{"formula": "Mg3H4O5", "sg": "P-3m1", "case": "Li substituting for Mg (site 1 of 2), 1 in 12", "xc": "rev-vdW-DF2", "remark": "doubtful: the cell isn't fully relaxed", "total magnetization of the cell [Bohr magnetons]": 0.829, "maximum site-projected spin moment [Bohr magnetons]": 0.191}
{"formula": "ordered Sc0.5In0.5N", "sg": "R-3m, no. 166", "case": "neutral N vacancy (V_N), simulation box of 28 atoms", "xc": "PBEsol", "remark": "doubtful", "total magnetization of the cell [Bohr magnetons]": 0.243, "maximum site-projected spin moment [Bohr magnetons]": 0.010}